{"formula": "Sc3PbO", "sg": "Pm-3m", "xc": "r2SCAN", "E_f [eV atom⁻¹]": -1.52}
{"formula": "CsAsCl6", "sg": "F-43m, cubic", "xc": "MS-B86bl", "E_f [eV atom⁻¹]": -0.86}
{"formula": "Ni2AuAgPb4", "sg": "P2/m, monoclinic", "xc": "PET-OMat-S (machine-learned potential)", "E_f [eV atom⁻¹]": 0.06}
{"formula": "ZnGaSnAs3", "sg": "Imm2, orthorhombic", "xc": "PET-OMAD-S (machine-learned potential)", "E_f [eV atom⁻¹]": -0.17}
{"formula": "Zr6GeSb2", "sg": "P-62m", "case": "P-62m order with 42% unlike pairs", "xc": "PBEsol", "E_f [eV atom⁻¹]": -0.70}
{"formula": "ScPd6Te", "sg": "P4/mmm, tetragonal", "xc": "r2SCAN-L", "E_f [eV atom⁻¹]": -0.49}
{"formula": "La2Fe17B3", "sg": "R-3m, rhombohedral", "xc": "PBE", "E_f [eV atom⁻¹]": -0.01}
{"formula": "Ba2Fe2OSe2H2", "sg": "I4/mmm, tetragonal", "xc": "HSE06", "E_f [eV atom⁻¹]": -1.24}
{"formula": "NaInPH", "sg": "P6_3mc, hexagonal", "xc": "HSE06", "E_f [eV atom⁻¹]": -0.30}
{"formula": "Au3In2", "sg": "Fddd", "xc": "PET-MAD-S 1.6 (machine-learned potential)", "E_f [eV atom⁻¹]": -0.13}
{"formula": "NaAlS2", "sg": "I-42d, tetragonal", "xc": "HSE06", "E_f [eV atom⁻¹]": -1.34}
{"formula": "Y2Zn2In", "sg": "P4/mbm, tetragonal", "xc": "PET-OMAD-S (machine-learned potential)", "E_f [eV atom⁻¹]": -0.48}
{"formula": "hexagonal FeGe", "sg": "P6/mmm, hexagonal", "xc": "MS2", "remark": "doubtful: it includes the strain energy of another functional's geometry", "E_f [eV atom⁻¹]": -0.16}
{"formula": "MgCd2Te3", "sg": "C222, orthorhombic", "case": "C222 atomic arrangement with 27% mixed pairs", "xc": "r2SCAN", "E_f [eV atom⁻¹]": -0.63}
{"formula": "Ag3SH2", "sg": "Immm, orthorhombic", "xc": "r2SCAN", "E_f [eV atom⁻¹]": 0.20}
{"formula": "Li3LuAs2", "sg": "P-3m1, trigonal", "xc": "vdW-DF-cx", "remark": "doubtful: it includes the strain energy of another functional's geometry", "E_f [eV atom⁻¹]": -0.96}
{"formula": "Ti7W6", "sg": "R-3m, rhombohedral", "xc": "rVV10", "remark": "doubtful: it includes the strain energy of another functional's geometry", "E_f [eV atom⁻¹]": 0.10}
{"formula": "ScB4Sb5", "sg": "I-4, tetragonal", "xc": "PET-MAD-S 1.6+D3(BJ) (machine-learned potential)", "E_f [eV atom⁻¹]": 0.38}
{"formula": "TiCuAu", "sg": "P6/mmm, hexagonal", "xc": "PET-OMAD-S (machine-learned potential)", "E_f [eV atom⁻¹]": -0.20}
{"formula": "Mn3Fe2Co3", "sg": "Pmm2, orthorhombic", "xc": "SevenNet-l3i5 (machine-learned potential)", "E_f [eV atom⁻¹]": -0.05}
{"formula": "YCoRuGe2", "sg": "I-4m2", "xc": "RPA@r2SCAN", "E_f [eV atom⁻¹]": -0.63}
{"formula": "CaTaNO2", "sg": "Imma, orthorhombic", "xc": "PBEsol", "E_f [eV atom⁻¹]": -2.42}
{"formula": "Ba2ZnSeO6", "sg": "Fm-3m, cubic", "xc": "HSE06", "E_f [eV atom⁻¹]": -1.81}
{"formula": "CaCu2Si2", "sg": "I4/mmm, tetragonal", "xc": "PBEsol", "E_f [eV atom⁻¹]": -0.44}